compound & system & functional & remark & result \\
\hline
solid Os(cod)(C6H4F2) (C6H4F2 has SMILES Fc1ccc(F)cc1) & molecular crystal, P212121 symmetry, 4 formula units per primitive cell, putative structure isotypic with the Ru analogue & rev-vdW-DF2 & this method missed its lab check on differences between like compounds; this functional's sublimation energies depend on the pseudopotentials & static sublimation energy (no vibrations) 106.3 kJ/mol; sublimation enthalpy at 298 K (estimated as the static energy minus 2RT) 101.3 kJ/mol; energy to separate the crystal into unrelaxed molecules 107.6 kJ/mol; energy change of a free molecule on relaxing from its shape in the crystal -1.3 kJ/mol \\
solid C3H6AsN (SMILES C[As](C)C#N) & molecular crystal, space group P-1, Z = 2 in the primitive cell & PBE0-D4//rev-vdW-DF2 & the same calculation in rev-vdW-DF2 missed its lab check on differences between like compounds & static sublimation energy (no vibrations) 73.1 kJ/mol; sublimation enthalpy at 298 K 67.9 kJ/mol; D4 dispersion part of the static sublimation energy 54.8 kJ/mol \\